First-principles data

At the r²SCAN level, orthorhombic La2Pd5Pt5 (Pmmm) shows a R(450 nm) of 59 %, a R(550 nm) of 60 %, a R(633 nm) of 62 % and a R(650 nm) of 62 %. At the r²SCAN level, orthorhombic Pt2ZrGe (Cmcm) shows an average interband ε₂ between 800 and 2500 nm of 17.